TiVRuC [P-3m1, trigonal], neutral C monovacancy (v_C) (next to 6 V), 32-atom cell, from the pure elements | PBEsol | defect formation enthalpy ΔH_f: 2.05 eV